r2SCAN+rVV10 predicts that the potassium copper tantalum selenide K<sub>2</sub>CuTaSe<sub>4</sub> (space group Fddd) has a D<sub>calc</sub> of 4.66 g/cc, an energy relative to competing phases of -9 meV/atom and a cohesion energy of 4.23 eV atom⁻¹.
r2SCAN+U gives Ca2TaMoO6 (space group P21/c) a D<sub>calc</sub> of 6.14 g/cc and an energy relative to competing phases of -35 meV/atom.
DFT (r2SCAN) gives inverse perovskite Sc<sub>3</sub>InC a D<sub>calc</sub> of 4.64 g/cc, an energy relative to competing phases of -177 meV/atom, a cohesion energy of 5.23 eV atom⁻¹ and a D(E<sub>F</sub>) of 0.07 per eV per atom.
DFT (r2SCAN) gives Hg2PbSiP4 (space group I-4) a D<sub>calc</sub> of 6.59 g/cc, an energy relative to competing phases of 107 meV/atom and a cohesion energy of 2.72 eV atom⁻¹.
DFT (r2SCAN) predicts that LaB<sub>3</sub>O<sub>6</sub> (space group C2/c) has a D<sub>calc</sub> of 4.20 g/cc, an energy relative to competing phases of 7 meV/atom and a cohesion energy of 6.93 eV atom⁻¹. As measured, it has a density of 4.219 g/cm³ (single crystal, calculated from X-ray cell).
DFT (r2SCAN) predicts that the titanium tantalum carbide Ti<sub>2</sub>Ta<sub>2</sub>C<sub>3</sub> (space group C2/m) has a D<sub>calc</sub> of 9.73 g/cc, an energy relative to competing phases of 21 meV/atom, a cohesion energy of 7.73 eV atom⁻¹ and a D(E<sub>F</sub>) of 0.29 per eV per atom.
DFT (r2SCAN) predicts that the Sc-Fe-Tl compound Sc<sub>6</sub>Fe<sub>2</sub>Tl (space group Immm) has a D<sub>calc</sub> of 5.14 g/cc, an energy relative to competing phases of 45 meV/atom, a cohesion energy of 4.09 eV atom⁻¹ and a D(E<sub>F</sub>) of 0.70 per eV per atom.
DFT (r2SCAN) predicts that the strontium copper cobalt nitride Sr<sub>2</sub>CuCoN<sub>2</sub> (space group Pmmm) has a D<sub>calc</sub> of 5.27 g/cc, an energy relative to competing phases of 24 meV/atom, a cohesion energy of 4.18 eV atom⁻¹ and a D(E<sub>F</sub>) of 0.04 per eV per atom.
DFT (r2SCAN) gives rhombohedral potassium zinc phosphide (KZn₄P₃) (space group R-3m, No. 166) a D<sub>calc</sub> of 4.11 g/cc, an energy relative to competing phases of -8 meV/atom and a cohesion energy of 2.52 eV atom⁻¹.
r2SCAN+rVV10 predicts that RbY(SeO<sub>4</sub>)<sub>2</sub> (space group P-3m1) has a D<sub>calc</sub> of 3.55 g/cc, an energy relative to competing phases of 42 meV/atom and a cohesion energy of 4.49 eV atom⁻¹.
DFT (r2SCAN) predicts that the potassium niobium oxide K<sub>4</sub>Nb<sub>3</sub>O<sub>10</sub> (space group I4/mmm) has a D<sub>calc</sub> of 4.14 g/cc, an energy relative to competing phases of 42 meV/atom, a cohesion energy of 5.57 eV atom⁻¹ and a D(E<sub>F</sub>) of 0.15 per eV per atom.
DFT (r2SCAN) predicts that Zr<sub>3</sub>BN (space group Cmcm) has a D<sub>calc</sub> of 6.60 g/cc, an energy relative to competing phases of 74 meV/atom, a cohesion energy of 6.68 eV atom⁻¹ and a D(E<sub>F</sub>) of 0.54 per eV per atom.
DFT (r2SCAN) predicts that the tungsten germanide WGe<sub>2</sub> (space group Pnma) has a D<sub>calc</sub> of 11.58 g/cc, an energy relative to competing phases of 69 meV/atom, a cohesion energy of 5.17 eV atom⁻¹ and a D(E<sub>F</sub>) of 0.11 per eV per atom. In experiments on WGe2 (MoSi2 type, I4/mmm), the density is 12.1 g/cm³ (X-ray density, Ge-rich limit of homogeneity range, X-ray powder diffraction).
r2SCAN+U predicts that the copper molybdenum oxide Cu<sub>2</sub>MoO<sub>4</sub> (space group Fddd) has a D<sub>calc</sub> of 4.75 g/cc.
DFT (r2SCAN) gives the lead gallium sulfide Pb<sub>2</sub>Ga<sub>2</sub>S<sub>5</sub> (space group Pna2<sub>1</sub>) a D<sub>calc</sub> of 5.32 g/cc, an energy relative to competing phases of 7 meV/atom and a cohesion energy of 3.68 eV atom⁻¹. Experimentally, Pb2Ga2S5 (orthorhombic, Pbca) has a density of 5.85 g/cm³ (calculated from lattice parameters, X-ray diffraction).
DFT (r2SCAN) predicts that the lithium nickel oxide Li<sub>2</sub>Ni<sub>5</sub>O<sub>9</sub> (space group P1) has a D<sub>calc</sub> of 5.00 g/cc, an energy relative to competing phases of 40 meV/atom and a cohesion energy of 4.53 eV atom⁻¹.
PBE0 predicts that NaErF4 (space group I41/amd) has a D<sub>calc</sub> of 5.72 g/cc and an energy relative to competing phases of -34 meV/atom.
DFT (r2SCAN) gives the Ba-Ir-Au compound Ba<sub>2</sub>IrAu (space group P2<sub>1</sub>/m) a D<sub>calc</sub> of 8.46 g/cc, an energy relative to competing phases of 37 meV/atom, a cohesion energy of 4.17 eV atom⁻¹ and a D(E<sub>F</sub>) of 0.72 per eV per atom.
r2SCAN+rVV10 predicts that Cu<sub>3</sub>SbTe<sub>4</sub> (space group C2/m) has a D<sub>calc</sub> of 7.29 g/cc, an energy relative to competing phases of 98 meV/atom, a cohesion energy of 3.14 eV atom⁻¹ and a D(E<sub>F</sub>) of 0.40 per eV per atom.
hybrid DFT (HSE06) gives SmMoO<sub>4</sub>F (space group P2<sub>1</sub>/c) a D<sub>calc</sub> of 5.28 g/cc.
r2SCAN+rVV10 gives cubic BAs a D<sub>calc</sub> of 5.23 g/cc, an energy relative to competing phases of 7 meV/atom and a cohesion energy of 4.80 eV atom⁻¹. When it is measured, the density is 5.22 g/cm³ (zincblende, 300 K).
DFT (r2SCAN) predicts that the Sc-Pd-Zn compound Sc<sub>4</sub>PdZn<sub>3</sub> (space group P4/mmm) has a D<sub>calc</sub> of 5.47 g/cc, an energy relative to competing phases of 0 meV/atom, a cohesion energy of 3.61 eV atom⁻¹ and a D(E<sub>F</sub>) of 0.70 per eV per atom.
DFT (r2SCAN) gives the nickel iridium oxide NiIrO<sub>4</sub> (space group Cmmm) a D<sub>calc</sub> of 8.59 g/cc, an energy relative to competing phases of 3 meV/atom, a cohesion energy of 4.82 eV atom⁻¹ and a D(E<sub>F</sub>) of 0.26 per eV per atom.
DFT (r2SCAN) gives HfTiCN (space group R3m) a D<sub>calc</sub> of 9.55 g/cc, an energy relative to competing phases of 53 meV/atom, a cohesion energy of 7.35 eV atom⁻¹ and a D(E<sub>F</sub>) of 0.30 per eV per atom.
r2SCAN+rVV10 predicts that the strontium cobalt germanide SrCo<sub>2</sub>Ge<sub>2</sub> (space group I4/mmm) has a D<sub>calc</sub> of 6.74 g/cc, an energy relative to competing phases of -9 meV/atom, a cohesion energy of 4.37 eV atom⁻¹ and a D(E<sub>F</sub>) of 0.36 per eV per atom.
DFT (r2SCAN) gives BaH(OH) (space group P4/nmm) a D<sub>calc</sub> of 4.60 g/cc, an energy relative to competing phases of -16 meV/atom and a cohesion energy of 3.85 eV atom⁻¹.
DFT (r2SCAN) predicts that La3RhPd (space group P21/c) has a D<sub>calc</sub> of 7.30 g/cc, an energy relative to competing phases of 28 meV/atom, a cohesion energy of 4.95 eV atom⁻¹ and a D(E<sub>F</sub>) of 0.84 per eV per atom.
DFT (r2SCAN) gives the lithium cadmium tin sulfide Li<sub>2</sub>CdSnS<sub>4</sub> (space group I-4) a D<sub>calc</sub> of 3.39 g/cc, an energy relative to competing phases of 5 meV/atom and a cohesion energy of 3.42 eV atom⁻¹.
r2SCAN+rVV10 predicts that the calcium yttrium selenide Ca<sub>3</sub>YSe<sub>4</sub> (space group Cmmm) has a D<sub>calc</sub> of 4.36 g/cc, an energy relative to competing phases of 13 meV/atom, a cohesion energy of 4.97 eV atom⁻¹ and a D(E<sub>F</sub>) of 0.24 per eV per atom.
r2SCAN+rVV10 predicts that the palladium telluride Pd<sub>5</sub>Te<sub>2</sub> (space group C2/m) has a D<sub>calc</sub> of 10.81 g/cc, an energy relative to competing phases of 27 meV/atom, a cohesion energy of 4.15 eV atom⁻¹ and a D(E<sub>F</sub>) of 0.51 per eV per atom.
r2SCAN+rVV10 predicts that the lanthanum aluminum oxide La<sub>3</sub>AlO<sub>6</sub> (space group Cmc2<sub>1</sub>) has a D<sub>calc</sub> of 5.82 g/cc, an energy relative to competing phases of 44 meV/atom and a cohesion energy of 7.03 eV atom⁻¹.
DFT (r2SCAN) predicts that the Pt-Au compound Pt<sub>3</sub>Au<sub>2</sub> (space group R-3m) has a D<sub>calc</sub> of 20.20 g/cc, an energy relative to competing phases of 34 meV/atom, a cohesion energy of 4.74 eV atom⁻¹ and a D(E<sub>F</sub>) of 1.03 per eV per atom.